{"formula": "Ag2LiCsTe2", "sg": "P-3m1, No. 164", "xc": "DD-r2SCANH", "computed minimum direct band gap [eV]": 1.698}
{"formula": "Al2CO", "sg": "I-42d, No. 122", "xc": "HSE06", "computed minimum direct band gap [eV]": 3.276}
{"formula": "Ga6Se5S", "sg": "P3m1, No. 156", "xc": "HSE06+D3(BJ)", "computed minimum direct band gap [eV]": 1.849}
{"formula": "Cu2CdSnTe4", "sg": "I-42m", "case": "-0.8% uniaxial strain along [001]", "xc": "r2SCAN", "computed minimum direct band gap [eV]": 0.180}
{"formula": "ZnLiCsO2", "sg": "I-4m2, No. 119", "xc": "PBEsol+U", "computed minimum direct band gap [eV]": 2.961}
{"formula": "Mg2Si2P3Sb", "sg": "C2, No. 5", "xc": "HSE06", "computed minimum direct band gap [eV]": 1.623}
{"formula": "H", "sg": "Pa-3, No. 205", "xc": "GW (G₀W₀@r2SCAN)", "computed minimum direct band gap [eV]": 15.96, "measured": "H2 (solid, P63/mmc): band gap 15.0 eV (solid molecular hydrogen)"}
{"formula": "orthorhombic NbKO3", "case": "biaxial ε_∥ = +1.2%, (001) plane", "xc": "DD-RSH-CAM", "computed minimum direct band gap [eV]": 5.364}
{"formula": "WBaO4", "sg": "P21/m, No. 11", "xc": "r2SCAN", "computed minimum direct band gap [eV]": 2.857}
{"formula": "Ag2TiS3", "sg": "Cmc21", "xc": "evGW0@r2SCAN", "computed minimum direct band gap [eV]": 1.595}
{"formula": "Zn3HgS2Se2", "sg": "Pm, No. 6", "xc": "DD-PBE0+SOC", "computed minimum direct band gap [eV]": 1.750}
{"formula": "Hg2CdMgSe4", "sg": "I-42m, No. 121", "xc": "GW (G₀W₀@r2SCAN)", "computed minimum direct band gap [eV]": 1.097}
{"formula": "SnGe5", "sg": "Imm2", "case": "+3% biaxial strain in the (010) plane", "xc": "HSE06", "remark": "doubtful", "computed minimum direct band gap [eV]": 0.216}
{"formula": "gamma-Ge3N4", "sg": "Fd-3m, No. 227", "case": "uniaxial [001] strain of +2%, laterally clamped", "xc": "GW (G₀W₀@HSE06)", "computed minimum direct band gap [eV]": 3.454}
{"formula": "SnGeCO6", "sg": "P312", "xc": "HSE06", "computed minimum direct band gap [eV]": 3.107}
{"formula": "Al5P2AsSb2", "sg": "I-4m2, No. 119", "xc": "HISS", "computed minimum direct band gap [eV]": 1.677}
{"formula": "AuLaS2", "sg": "R-3m, No. 166", "xc": "HSE06", "computed minimum direct band gap [eV]": 3.606, "hole effective mass (harmonic mean over directions) [m0]": 0.602}
{"formula": "Ga2MgGeN4", "sg": "I-42m, No. 121", "case": "-1.5% uniaxial strain parallel to [001]", "xc": "HSE06", "computed minimum direct band gap [eV]": 3.422, "strain energy per atom [meV atom⁻¹]": 1.060, "axial stress under uniaxial loading (tensile positive) [GPa]": -1.917}
{"formula": "GaPOS3", "sg": "P1, No. 1", "case": "uniaxial [001] strain of +2.4%, laterally clamped", "xc": "vdW-DF", "computed minimum direct band gap [eV]": 2.626}
{"formula": "AlGaIn2P3As", "sg": "Cm, No. 8", "case": "fixed In2GaAlP3Sb cell", "xc": "HSE06", "computed minimum direct band gap [eV]": 1.381}
{"formula": "BiYCsH", "sg": "P3m1, No. 156", "case": "fixed CsInBiH cell", "xc": "HSE06", "computed minimum direct band gap [eV]": 2.341}
{"formula": "Hg3Cd3S2Se4", "sg": "P3m1, No. 156", "xc": "HISS", "computed minimum direct band gap [eV]": 0.799}
{"formula": "Ba2SSe", "sg": "R-3m, No. 166", "xc": "N12-SX", "computed minimum direct band gap [eV]": 3.226}
{"formula": "AuRb2Cl", "sg": "R3m, No. 160", "xc": "sX-LDA", "computed minimum direct band gap [eV]": 2.864}